Simulation summary

LDA gives MgFeB4 (space group P6/mmm) a density of states within about 0.2 eV of the Fermi level of 0.389 states/eV per atom, a spin polarisation near the Fermi level of 1.04 % and a largest spin moment on one atom of 2.266 μB.
PBE predicts that ZrWC (space group P3m1) has a lowest optical phonon at the zone centre (negative if imaginary) of 128.6 cm⁻¹.
PET-OMat-S (machine-learned potential) gives CdZnNb2O7 (space group C2) a volume of 15.2 Å³ per atom.
r2SCAN predicts that W_{Nb} in TaNbC2 (space group P-6m2) (on 1 of 8 sublattice sites) has a density of states within about 0.4 eV of the Fermi level of 0.380 states/eV per atom.
LDA gives an atomically thin sheet of TaS2 a work function of 5.37 eV.
MACE-MPA-0 (machine-learned potential) predicts that CaCuAlSb2 (space group P3m1) has a lowest optical phonon at the zone centre (negative if imaginary) of 45.33 cm⁻¹.
LDA gives CsKGeF6 (space group P3m1) (remark: doubtful: it relaxed to a cell whose proportions differ from the given one's by over 8%) an energy of mixing from K2GeF6 and Cs2GeF6 in the P-3 structure of 23.77 meV/atom.
HSE06@PBE gives V_{La}[0] in orthorhombic LaTaO4 (supercell of 24 atoms) a computed widest gap near the Fermi level of 2.937 eV, a computed gap between filled and empty levels of 2.002 eV, a net spin moment of the cell of 1 μB and a largest spin moment on one atom of 0.281 μB.
PET-OMat-S+D3(BJ) (machine-learned potential) predicts that the (010) surface of SrSiN2 (space group P21/c) (10.9 Å film) has a surface energy of 1.84 J/m².
PBE predicts that the (001) surface of GeSiO4 (space group P21) (14.3 Å film) has an ionization energy of 8.07 eV.
SevenNet-0 (machine-learned potential) predicts that the In3PAsSb(100) surface (space group Imm2) (film 4.4 angstroms in thickness) has a surface energy of 0.33 J/m².
r²SCAN+rVV10 predicts that an atomically thin sheet of ZrSnSSe3 (space group Cm) (2 layers thick) (remark: doubtful) has an ionization energy of 6.29 eV.
PBEsol predicts that an atomically thin sheet of GeCr2SiSe6 has an ionization energy of 5.70 eV.
PBE gives CdSnS3 (space group R-3) a bulk modulus of 60 GPa.
LDA predicts that the GaBN2(11-20) surface (space group P3m1) (film 7.2 angstroms in thickness) has an ionization energy of 5.53 eV.
PBE gives the monoclinic InGaO3(100) surface (film 19.0 angstroms in thickness) an electron affinity of 4.81 eV.